First-principles data

Sc$_4$PAsBi$_2$ (space group P2/m), at a pressure of 0.5 GPa | MACE-MPA-0 (machine-learned potential) (remark: without LO-TO splitting) | top optical phonon 308 cm⁻¹
Cs$_3$AuBr$_2$ (space group I4/mmm), at the lattice parameters of Cs$_3$AuI$_2$ | PBEsol+D3 (remark: without LO-TO splitting) | top optical phonon 76 cm⁻¹
YGa (space group Cmcm) | PET-MAD-S 1.6 (machine-learned potential) (remark: without LO-TO splitting) | top optical phonon 197 cm⁻¹
antiperovskite Ca3SnO (space group Pm-3m) | optPBE-vdW (remark: without LO-TO splitting) | top optical phonon 293 cm⁻¹
RbZn$_4$P$_2$Bi (space group R$\bar{3}$m), at the lattice parameters of RbCd$_4$P$_2$Bi | PET-MAD-S 1.6 (machine-learned potential) (remark: without LO-TO splitting) | top optical phonon 293 cm⁻¹
ScGa2Al3 (space group P-4m2) | HISS (remark: without LO-TO splitting) | top optical phonon 334 cm⁻¹
LaPd2Ga (space group R-3m), on the lattice of LaNi2Ga | MACE-MPA-0 (machine-learned potential) (remark: without LO-TO splitting) | top optical phonon 252 cm⁻¹
Ba$_2$Sb (space group Fm$\bar{3}$m) | PET-OMAD-S (machine-learned potential) (remark: without LO-TO splitting) | top optical phonon 107 cm⁻¹
TlMgAlCl6 (space group P312) | vdW-DF2 (remark: without LO-TO splitting) | top optical phonon 343 cm⁻¹
Rb$_2$HfBr$_4$I$_2$ (space group C2/m), uniaxial [010] strain of +1.2% | r2SCAN meta-GGA (remark: without LO-TO splitting) | top optical phonon 195 cm⁻¹
Mg2Cd4TeSSe4 (space group C2/m), -0.75% biaxial strain in the (001) plane | SevenNet-l3i5 (machine-learned potential) (remark: without LO-TO splitting) | top optical phonon 235 cm⁻¹
TaRh$_2$ (space group Cmmm), +1.6% equibiaxial strain in (001) | PET-OMAD-S (machine-learned potential) (remark: without LO-TO splitting) | top optical phonon 225 cm⁻¹
In$_5$N$_2$PAs$_2$ (space group R3m), +1.6% equibiaxial strain in (0001) | r2SCAN meta-GGA (remark: without LO-TO splitting) | top optical phonon 525 cm⁻¹
Ru$_2$Si$_3$ (ruthenium sesquisilicide) (space group I4/mmm), at the lattice parameters of Ru$_2$Al$_3$ | HSE06 hybrid DFT (remark: doubtful: a missing or small moment may come from starting with too little spin, or none; without LO-TO splitting) | top optical phonon 394 cm⁻¹
Sr$_4$Pt (space group P2/m) | DFT (PBEsol) (remark: without LO-TO splitting) | top optical phonon 138 cm⁻¹
ScLaRu2Sn2 (space group P4mm) | DFT (PBEsol) (remark: without LO-TO splitting) | top optical phonon 223 cm⁻¹